{"compound": "SnHfSe4", "space_group": "No. 12", "system": "freestanding sheet, thickness of 2 layers", "method": "PBE+D3(BJ)", "work function φ [eV]": 5.81}